Task: estimate the rev-vdW-DF2 result for W(CH₂)(CH₃)₅(ads) → W(CH₃)₅(ads) + CH₂(ads) on W(110) (remark: a lower path, on which other bonds change too, may exist; a reactant or product has no intact minimum).
Answer: transition-state W–C bond length for the bond being broken 2.79 angstrom, magnitude of the TS imaginary frequency with the slab atoms held fixed 93 cm-1 and Bader charge on the adsorbate in the transition state (net) -1.83 e